{"formula": "neutral loss of O2CH on electron ionization of gaseous BCl2(O2CH) (products: BCl2⁺ + O2CH + 2 e⁻)", "xc": "PBE0-D3(BJ)//ωB97X-D3(BJ)", "remark": "not checked against measurements", "thermochemical threshold energy at 0 K [eV]": 12.79}
{"formula": "In(CH3)3 + HCl → In(CH3)2Cl + CH4 (gas-phase protonolysis)", "xc": "ωB97X-D3(BJ)", "reaction entropy at 298 K and 1 bar [J/(mol K)]": -16.7, "zero-point contribution to the reaction enthalpy [kJ/mol]": 12.4}
{"formula": "aqueous Si-O scission with H3PO4 as the etching species (SiF3-OSi(OH)F2 cluster for SiO2)", "case": "3 added explicit waters, c(etchant) = 1 mol/L, along the associative path", "xc": "ωB97M-V/SMD//B3LYP-D4", "remark": "this method missed its lab check; the vibrations don't confirm a saddle", "electronic energy of the first transition state relative to the separated reactants (Si-O forms and H transfer) [kJ/mol]": -44.5}
{"formula": "bare TiN(100)", "case": "reaction Zr(NMe2)4 → C8H23N4Zr* + H* (by C-H scission, on the surface's metal atoms; Zr(NMe2)4 = tetrakis(dimethylamido)zirconium) at a full inhibitor layer of aniline (bound by aniline → C6H6N* + ½ H2; 4.5 per nm²), 1.78 nm² cell", "xc": "optB88-vdW//r2SCAN+rVV10", "remark": "not checked against measurements", "reaction energy (from the separated reactants to the adsorbed products) [eV]": 1.48}
{"formula": "hydroxyl-covered α-Al2O3(0001) with terminal OH at 5.1/nm² and bridge-bonded OH at 5.1/nm²", "case": "band of the O-H stretch of OH bonded to Al (7 modes per cell), simulation cell of 1.4 nm²", "xc": "r2SCAN+rVV10", "remark": "such values missed their lab check in r2SCAN+rVV10", "harmonic wavenumber (intensity-weighted mean) [cm-1]": 3883, "anharmonic wavenumber (Morse estimate) [cm-1]": 3697, "harmonic wavenumber with D in place of H [cm-1]": 2828}
{"formula": "molecule of O2 occupying an interstice in an amorphous oxide of In and Ga in the atomic ratio 1:5", "case": "E_F = E_CBM, with respect to O2(g), site bordering a void, geometry at charge 0: spin-triplet O2, both O atoms without metal bonds", "xc": "r2SCAN", "remark": "a learned potential made the glass; not checked against measurements, and a related check on crystals missed; without dispersion; one site in one model", "formation energy (charge 0) [eV]": 0.56, "formation energy (charge -1) [eV]": -0.34}
{"formula": "the gas-phase reaction H2O + cyclo[CH2SiH2CH2SiH2] → CH3SiH2CH2SiH2OH", "case": "second reactant: a molecular model of a carbosilane ring of two Si; surface modeled: a low-k organosilicate", "xc": "ωB97X-D3(BJ)", "reaction entropy at 298 K and 1 bar [J/(mol K)]": -115.2, "zero-point contribution to the reaction enthalpy [kJ/mol]": 10.5}
{"formula": "Mo (110), bare", "case": "reaction Ru(EtCp)2 → C14H17Ru* + H* (by C-H scission; Ru(EtCp)2 = bis(ethylcyclopentadienyl)ruthenium) at a full inhibitor layer of ethanol (bound by EtOH → C2H5O* + ½ H2; 5.9 per nm²), 10 Pa gas pressure, 1.54 nm² cell", "xc": "transition-state theory on r2SCAN+rVV10", "remark": "not checked against measurements; an unconfirmed saddle; with estimated vibrations", "Arrhenius activation energy of the reaction from the adsorbed state (250 °C) [eV]": 1.02, "log10 of the prefactor of the reaction from the adsorbed state in s⁻¹ (250 °C)": 12.9, "log10 of the rate constant of the reaction from the adsorbed state in s⁻¹ (250 °C)": 3.1, "log10 of the reverse rate constant in s⁻¹ (250 °C)": 3.5, "log10 of the reaction probability per collision (250 °C)": -9.6}
{"formula": "reaction RuCp2(g) + CH3CH(CH3)OH(g) → Ru(s) + 2 CpH(g) + CH3C(CH2)OH(g)", "xc": "r2SCAN+rVV10//rev-vdW-DF2", "remark": "this method missed its lab check, putting depositions too far uphill", "electronic reaction energy [eV]": 1.51, "reaction free energy with each gas at 1 bar (200 °C) [eV]": 0.46, "reaction free energy with each gas at 1 bar (300 °C) [eV]": 0.27, "reaction free energy with each gas at 1 bar (400 °C) [eV]": 0.08}
{"formula": "COH adsorbed on Al/Ni-terminated NiAl(110)", "xc": "rev-vdW-DF2", "shortest bond from adsorbate C to surface Ni [Å]": 1.91, "shortest bond from adsorbate C to surface Al [Å]": 2.22, "C-O bond length within the adsorbate [Å]": 1.38, "O-H bond length within the adsorbate [Å]": 0.98}
{"formula": "one Au atom adsorbed on 6% biaxially tensile-strained free-standing pristine monolayer 1H-MoS2", "xc": "RPBE on r2SCAN+rVV10 geometries", "remark": "the same calculation in r2SCAN+rVV10 missed its lab check", "binding energy (at its deepest site, against the free atom, positive if bound) [eV]": 0.31, "energy relative to the free atom (at the transition state for passing through) [eV]": 2.11}
{"formula": "amorphous SiO2 with 4.1 OH/nm²", "case": "reaction O-H* + HfCp(NMe2)3 → O-Hf(C5H5)(NMe2)2* + HNMe2 (HfCp(NMe2)3 = (cyclopentadienyl)tris(dimethylamido)hafnium) at a full inhibitor layer of benzotriazole (bound by benzotriazole + OH* → C6H4N3* + H2O; 2.1 per nm²), 10 Pa gas pressure, 1.45 nm² cell", "xc": "transition-state theory on ωB97M-V//r2SCAN+rVV10", "remark": "not checked against measurements; from a constrained structure, not a true saddle; one patch of a glass that a learned potential made; the slab has a lower form; the top may be a constrained point on the way into the layer; with estimated vibrations", "log10 of the net rate per site in s⁻¹, ignoring competing reactions (150 °C)": 4.1, "log10 of the net rate per site in s⁻¹, ignoring competing reactions (250 °C)": 3.1, "log10 of the net rate per site in s⁻¹, ignoring competing reactions (350 °C)": 1.9}